{"formula": "hafnium zirconium oxide HfZrO4", "sg": "Pc, No. 7", "case": "yttrium–nitrogen complex (Y_Hf–N_O), polar orthorhombic phase, Hf and Zr in alternate (001) planes, charge 0, at a 3-fold site of O, C1 symmetry, local vibrational mode: the only one, an asymmetric O-N-Zr stretch", "xc": "PBEsol at r2SCAN's lattice", "remark": "its lab check passed, but had no case like this; may lie within the host's longitudinal optical band", "harmonic vibrational wavenumber [cm⁻¹]": 837}
{"formula": "(111)-oriented germanium in which every top surface atom carries one H atom", "case": "etch step (*Ge)SiHCl2 + HCl(g) → *GeH + SiHCl3(g) (HCl breaking the last Si-Ge back bond), simulation cell of 1.25 nm²", "xc": "HSE06-D3(BJ)//r2SCAN+rVV10", "remark": "its k-points omit Γ, so the gap may be too wide", "lowest unoccupied energy level of the slab relative to vacuum after the reaction step and removal of any gaseous product [eV]": -3.05}
{"formula": "wurtzite AlN", "sg": "P63mc, No. 186", "case": "vacancy–beryllium complex (v_N–Be_Al), charge +1, spin 1/2, about Cs symmetry, nucleus: N with 4 Al at 1.85 to 1.91 Å, 1.85 Å from the atom with the most spin, mean of 2 alike", "xc": "r2SCAN on HSE06 geometries", "¹⁴N NQCC [MHz]": 0.52, "net spin within the atom's Voronoi cell [electrons]": 0.029}
{"formula": "amorphous SiO2 slab bearing 4.1 OH per square nanometer of surface", "case": "band of the Si-O stretch of OH bonded to Si (the 3rd highest in wavenumber of 3 such; 2 modes per cell) at the reacting site after the step O-SiHCl2* + H2O → O-SiHCl(OH)* + HCl (earlier: SiHCl3 binds at O-H and loses Cl as HCl), in-plane cell area of 1.5 nm²", "xc": "r2SCAN+rVV10", "remark": "such values missed their lab check in r2SCAN+rVV10; one small patch, and a learned potential made the glass; the product may have lower forms", "intensity-weighted centroid of the harmonic frequencies [cm⁻¹]": 921}
{"formula": "amorphous mixed oxide of indium, gallium and zinc in the atomic proportions 1:3:2", "case": "O atom (neighbours Ga at 1.82 Å (which has 4 O), Ga at 1.88 Å (4 O), In at 2.11 Å (5 O)), undefected host, quenched structure no. 6, broadening width 1 eV, energies corrected to reproduce the experimental peak in ZnO", "xc": "r2SCAN with half a core hole", "remark": "such values missed their lab check; a learned potential made the glass", "O K-edge XANES onset energy at σ = 0.25 Mb [eV]": 532.33, "centre of gravity of the oxygen K-edge X-ray absorption spectrum over 528–548 eV [eV]": 539.26, "oxygen K-edge absorption peak energy (1st of 3 peaks) [eV]": 535.1, "O K-edge NEXAFS peak energy (2nd peak out of 3) [eV]": 537.6, "hν at O K-edge XAS peak 3 of 3 [eV]": 546.0}
{"formula": "c-In2O3", "case": "ruthenium substitutional on indium, S6-symmetric In site, charge +2, 3 unpaired electrons, free-carrier scattering excluded, 1×10²⁰ defects cm⁻³", "xc": "PBEsol (partly with r2SCAN force constants) + T-matrix and Boltzmann transport", "remark": "the same calculation in r2SCAN missed its lab check on dopants that give free carriers; the defect's scattering is probably a little low; leaves out scattering by the defect's spin or reorientation; the change in the bonds probably reaches beyond the atoms calculated", "thermal conductivity (lattice part, 200 K) [W/m·K]": 19.3, "thermal conductivity (lattice part, 400 K) [W/m·K]": 8.67, "thermal conductivity (lattice part, 600 K) [W/m·K]": 5.85}
{"formula": "adsorbate-free m-ZrO2(001)", "case": "etch step CCl4(g) → CCl3 (near the surface, with no covalent bond to it) + Cl (on 2 Zr), where the CCl3 is held as a cation (CCl4 breaking its C-Cl bond), surface area of 1.07 nm² per cell", "xc": "r2SCAN+rVV10", "remark": "not checked against measurements; the surface is metastable, as it has a lower form", "adsorption energy of the unreacted molecule (negative = exothermic) [eV]": -0.64, "product energy with respect to the separated reactants [eV]": -0.09}
{"formula": "wurtzite AlN with 16.7% Mg and 16.7% Zr on the cation sublattice", "case": "(0001) film, -1% biaxial strain, one Al32Mg8Zr8N48 SQS, lowest-barrier unconstrained switching path found, 48 f.u.", "xc": "r2SCAN+rVV10", "volume per cation at the transition state [Å³]": 22.94, "c/a ratio at the transition state": 1.600, "theoretical VBM–CBM gap (at the transition state) [eV]": 2.27}
{"formula": "the reaction Co(tmeda)Cl2* + Si* → Co(tmeda)Cl* + SiCl* on Si-terminated CoSi2(111)", "case": "tmeda: tetramethylethylenediamine", "xc": "harmonic transition-state theory on rev-vdW-DF2", "remark": "this method missed its lab check on barriers; the barrier may be too low, as DFT didn't follow the whole path; a lower minimum lies just before the saddle", "log10 k_fwd (s⁻¹ per site, unit coverages) at 200 °C": 12.5, "log10 k_fwd (s⁻¹ per site, unit coverages) at 300 °C": 12.2, "log10 k_fwd (s⁻¹ per site, unit coverages) at 400 °C": 12.1}
{"formula": "reaction Cu(acac)2* → Cu(acac)* + acac* on Al-terminated θ-CuAl2(001)", "case": "acac: acetylacetonate", "xc": "r2SCAN+rVV10//rev-vdW-DF2", "remark": "the same calculation in rev-vdW-DF2 missed its lab check; the surface itself rearranges; the saddle has no imaginary mode on a rigid slab; it probably has a faster way to split; an earlier saddle may be higher", "forward barrier E_a,fwd, referenced to the adsorbed reactant [eV]": 0.55}
{"formula": "Ru substituted on the Co sublattice at the Si-terminated CoSi2(111) ‖ Ta-terminated WC-type TaN(0001) coincidence interface", "case": "substitutional at the Co site under greatest compression, 0.86 nm² per solute, 7:12 supercell matching, rotation 10.9°, in-plane strain in TaN of -2.2% and -2.2%", "xc": "r2SCAN", "remark": "not checked against measurements; an idealized interface, with no sites tried inside the TaN", "segregation energy E_seg (zero: solute substituting in bulk CoSi2, negative: bound) [eV]": -0.18}
{"formula": "amorphous mixed oxide of indium, gallium and zinc in the atomic proportions 1:1:2", "case": "In atom (with a share of the trapped electrons; neighbours O at 2.17, 2.19, 2.25, 2.43 and 2.57 Å; nearest metal Zn at 2.69 Å; 1.89 Å from the defect) at an O vacancy (charge 0; the missing O was bonded to 2 In and 2 Zn; nearest metals Zn at 1.6 Å, In at 1.9 Å, In at 2.4 Å, Zn at 2.6 Å and Ga at 3.3 Å)", "xc": "r2SCAN", "remark": "not checked against measurements; a learned potential made the glass; with the core hole its sign may differ", "In 1s binding energy shift without final-state effects, relative to the In average in the defect-free film [eV]": 0.47, "initial-state contribution to the In 1s binding energy shift, referenced to the same atom with no defect present [eV]": 0.30}
{"formula": "gas-phase abstraction Cu(P(CH3)3)Cp + NH2 → Cu(P(CH2)(CH3)2)Cp + NH3", "xc": "r2SCAN-D4//ωB97X-D3(BJ)", "remark": "the same calculation in ωB97M-V missed its lab check on activation energies; the saddle lies below the separated products", "298 K activation enthalpy for the doublet channel measured from the separated-reactant asymptote [kJ/mol]": -34.7}
{"formula": "amorphous In-Ga mixed oxide with a molar In-to-Ga ratio of 3:1", "case": "O atom (neighbours Ga at 1.91 Å (which has 4 O), In at 2.21 Å (6 O), In at 2.21 Å (5 O), In at 2.25 Å (5 O)), undefected host, quenched structure no. 8, broadening width 1 eV, energies corrected to reproduce the experimental peak in ZnO", "xc": "r2SCAN with half a core hole", "remark": "not checked against measurements; a learned potential made the glass", "absolute height of the 1st of 2 peaks in the oxygen K-edge absorption spectrum [Mb]": 1.08, "σ_abs at O K-edge peak 2 of 2 [Mb]": 0.96}
{"formula": "interfacial Mn at coincident Ru(0001)/TiN(001)", "case": "A = 1.01 nm² per solute, coincidence lattice of 16:11 surface meshes, azimuthal rotation 4.3°, TiN strained by 3.1% and -0.2%", "xc": "RPBE", "remark": "the same calculation in r2SCAN missed its lab check; an idealized interface, with no sites tried inside the TiN", "effect of solute on work of separation, per solute atom, Rice-Wang (positive = cohesion-enhancing, negative = embrittling), TiN-side fracture surface carrying the solute [eV]": 2.50}
{"formula": "gaseous Hf(CF3)(NMe2)3", "case": "name: tris(dimethylamido)(trifluoromethyl)hafnium", "xc": "r2SCAN-D4//ωB97X-D3(BJ)", "remark": "not checked against measurements; the ion is at best metastable", "anion VDE [eV]": 1.13}
{"formula": "tetragonal P42/nmc Hf0.5Zr0.5O2 with Sc and P substituting 6.25% and 6.25% of the cations, respectively", "case": "σ = 0, single SQS configuration, Hf14Zr14Sc2P2O64", "xc": "r2SCAN+rVV10", "remark": "the tetragonal cell is distorted, and is tetragonal only on average", "average effective coordination number of P": 4.0, "mean interatomic distance from P to its bonded neighbors [Å]": 1.560, "average effective coordination number of O": 3.0, "mean interatomic distance from O to its bonded neighbors [Å]": 2.057}
{"formula": "reaction MoI4* → MoI3* + I* on Si-terminated tetragonal MoSi2(112) precovered with 6.5 CH3 per nm²", "case": "in-plane cell area 1.24 nm²", "xc": "RPBE//rev-vdW-DF2", "remark": "the surface itself rearranges; the layer has a lower arrangement that the search missed; the barrier may be far too high, as the path may not begin at the reactant's lowest pose; the layer rearranges into a higher form than its reference, and a lower one may exist; close to its periodic image, so may depend on the cell's size; may include a further rebuilding of the surface; getting through the layer probably has a higher barrier; the reactant is unbound in this method, so this means little", "forward barrier E_a,fwd, referenced to the adsorbed reactant [eV]": 3.59}
{"formula": "an extra O atom in amorphous ZrB2", "case": "in one cell, at the most stable site, with nearby atoms Zr 2.07, Zr 2.08, Zr 2.08, Zr 2.10 Å away, without zero-point energy", "xc": "RPBE on rescaled r2SCAN geometries", "remark": "not checked against measurements; a cell of the glass isn't fully settled; a learned potential made the glass", "solution energy E_s per dissolved atom at the energetically preferred site, from O2 gas (spin S = 1) [eV]": -3.28}
{"formula": "F on O's site in amorphous Ga-Zn oxide (Ga:Zn = 1:2)", "case": "mean over 4 sites with 1 Ga + 3 Zn around the replaced O", "xc": "HSE06", "remark": "a learned potential made the glass; not checked against measurements", "Fermi level, counted upwards from the conduction band minimum, at which the ion takes two electrons and parts into a neutral O vacancy and a distant ion (charge +1) [eV]": 0.14}
{"formula": "HfO2 layer on the (001) surface of silicon", "case": "Hf atom (bonded to 7 O at 2.06 to 2.23 Å; bonded to the added O; 2.3 Å into the amorphous HfO2 from the interface) at a Si dangling bond (backed by three Si) with added O (charge -1; 0.1 Å into the amorphous HfO2 from the interface) in a stack", "xc": "PBEsol ΔSCF on HSE06 geometries", "remark": "atoms' shifts narrowly missed their lab check; one small model of the interface; the frozen core made Hf's shifts 21% too large in test molecules", "Hf 4f core-level shift relative to the same atom in the defect-free structure [eV]": -0.25, "initial-state term of ΔE_B(Hf 4f) relative to the same atom in the defect-free model [eV]": -0.11, "Hf 4f chemical shift due to final-state effects, relative to the same atom in the defect-free system [eV]": -0.14}
{"formula": "gaseous GeF(NH2)3", "case": "name: triaminofluorogermane", "xc": "G0W0@ωB97X-D3(BJ)//ωB97X-D3(BJ)", "E_B of occupied level 1 (numbered from the HOMO, degenerate levels grouped) [eV]": 10.5, "E_B of occupied level 2 (numbered from the HOMO, degenerate levels grouped) [eV]": 13.6, "E_B of occupied level 3 (numbered from the HOMO, degenerate levels grouped) [eV]": 14.7, "E_B of occupied level 4 (numbered from the HOMO, degenerate levels grouped) [eV]": 15.1, "E_B of occupied level 5 (numbered from the HOMO, degenerate levels grouped) [eV]": 17.0, "E_B of occupied level 6 (numbered from the HOMO, degenerate levels grouped) [eV]": 18.6}
{"formula": "monoclinic HfO2", "sg": "P21/c", "case": "interstitial Ni, net spin 0 μB at charge +2 and 1 μB at charge +1", "xc": "r2SCAN", "mass-weighted displacement ΔQ between charge states +2 and +1 [amu^½ Å]": 2.06, "maximum displacement of any atom between the q = +2 and q = +1 geometries [Å]": 0.13}
{"formula": "bare NiSi(010), in the setting Pnma, whose b is the shortest axis", "case": "surface Si atom (bonded to 4 Ni and Si, and to C of the adsorbate; level with the adsorbate-free surface's top heavy atom) beside intact adsorbed RuCp2, coverage 0.89 per nm²", "xc": "RPBE ΔSCF on r2SCAN+rVV10 geometries", "remark": "its lab check passed, but had no case like this; the thin slab distorts; the surface is metastable, as it has a lower form; partly dissociated, with a bond stretched by over 18%", "Si 2p3/2 binding energy (referenced to the Fermi level, calibrated to one measured line) [eV]": 99.55, "Si 2p3/2 core-level shift with respect to the substrate line [eV]": -0.12}
{"formula": "Zn4SeS3", "sg": "P-43m", "case": "I on Se's site, an ordered alloy", "xc": "r2SCAN with HSE06 band edges", "remark": "this method missed its lab check", "most positive thermodynamically stable charge state [e]": 1, "lower end of the stable charge-state range [e]": 0.00}
{"formula": "MgO", "sg": "Fm-3m", "case": "Ti on Mg's site, charge +1, 1 unpaired electron, no free-carrier scattering, 1e20 defects/cm³", "xc": "r2SCAN + T-matrix and Boltzmann transport", "remark": "this method missed its lab check on dopants that give free carriers; leaves out scattering by the defect's spin or reorientation", "lattice thermal conductivity at 300 K with defect scattering from the mass difference only [W/m·K]": 48.3}
{"formula": "single Os atom adsorbed on Cu(100)", "xc": "r2SCAN+rVV10", "shortest adatom–Cu bond length at the global-minimum site [Å]": 2.41, "height h at the preferred adsorption site, above the top atom of the clean surface [Å]": 1.57, "net atomic charge from Bader analysis at the most stable site [e]": -0.23, "absolute Hirshfeld spin moment of the adatom at its most stable site [μB]": 2.34}
{"formula": "aqueous conversion of [Ce(H2PO2)(H2O)7]²⁺ (dodecahedral, doublet, ligand bound by 1 O) to [Ce(H2PO2)(H2O)8]²⁺ (capped square antiprismatic, doublet, ligand bound by 1 O)", "case": "balanced by liquid water; ligand, in any protonation state: hypophosphite", "xc": "ωB97M-V/SMD//B3LYP-D4 with 12 explicit outer waters and a learned potential's vibrations", "remark": "not checked against measurements; unsure by about 10 kJ/mol", "ΔG° at 25 °C [kJ/mol]": 4.0}
{"formula": "beta-Ga2O3", "sg": "C2/m", "case": "C on O's site next to Mg on Ga's site, charge 0, spin 1/2, on the O site with 3 Ga at a mean 1.91 Å and the Ga site with 6 O at a mean 2.00 Å, about C1 symmetry, nucleus: Ga with 5 O at 1.97 to 2.08 Å and 1 C at 2.02 Å, 2.02 Å from the atom with the most spin", "xc": "HSE06", "remark": "the isotropic part lacks core polarization", "⁶⁹Ga A-tensor eigenvalue of least magnitude [MHz]": -28.7, "middle principal value of A(⁶⁹Ga) by magnitude [MHz]": -47.8, "⁶⁹Ga principal hyperfine coupling constant (largest in magnitude) [MHz]": -51.6}
{"formula": "bare Si(001)-2×1", "case": "band of the rock of CH3 bonded to Ge (mixed with the scissor of GeH2 bonded to C and Si; the higher in wavenumber of 2 such; one mode per cell) at the reacting site after the step GeH3CH3(g) → GeH2CH3* + H* (at the two atoms of one dimer (bare Si and bare Si)), in-plane cell area of 2.4 nm²", "xc": "r2SCAN+rVV10", "remark": "the product may have lower forms", "ω_harm [cm⁻¹]": 872, "ω_harm (D in place of H) [cm⁻¹]": 663}
{"formula": "Cu-Al compound Cu3Al", "sg": "Pmmn, No. 59", "case": "unsupported (100) film with a thickness of 1.47 nm, made, a shorter than b, 7 atomic layers, 300 K, current along [010]", "xc": "PBEsol on rescaled r2SCAN geometries", "remark": "not checked against measurements", "ballistic conductance per unit width G/W [G₀/nm]": 17.6, "specific ballistic conductance G_b/A [×10¹⁵ S/m²]": 0.931, "ballistic G/A as a fraction of the bulk value": 0.969, "conductivity normalised by its bulk value at the same constant τ": 0.862}
{"formula": "α-Al2O3", "sg": "R-3c, No. 167", "case": "vacancy–yttrium complex (v_O–Y_Al), net spin moment: 0 μB for charge +2, 1 μB for charge +1, metastable defect configuration for charge +2", "xc": "HSE06", "mass-weighted displacement ΔQ between charge states +2 and +1 [amu^½ Å]": 1.64, "maximum displacement of any atom between the q = +2 and q = +1 geometries [Å]": 0.18}